DFT results

VSeTe [P-3m1], 2D sheet, 3L by LDA (remark: doubtful) -> work function 5.47 eV